Simulation summary

| Formula | System | Theory | Remark | Energy of the crystal that it was cut from relative to the bulk monoclinic (P21/c) phase [meV per cation] |
|---|---|---|---|---|
| unsupported (111) nanosheet of 5 cation layers taken from the cubic P-43m polymorph of ZrO2 | with 1 HF taken up on each face per 45 Å² cell | PBEsol on r2SCAN+rVV10 geometries | not checked against measurements | 100.1 |
| free-standing (001) slab of tetragonal (P42/nmc) HfO2 with 2 cation layers | indexed on a 3.6 × 3.6 × 5.2 Å cell, in-plane lattice relaxed, with areas as cut, bare, held to its symmetry | r2SCAN on r2SCAN+rVV10 geometries | not checked against measurements | 147.5 |
| a free-standing (001) film of 6 cation layers cut from polar orthorhombic (Pca21) Hf0.5Zr0.5O2 | polar axis c, Hf and Zr in alternate planes, with 1 × (3 O replaced by 2 N) on each face per 26 Å² cell, faces named by its polarization as cut | one-shot HSE06 on r2SCAN+rVV10 orbitals and geometries | not checked against measurements | 66.7 |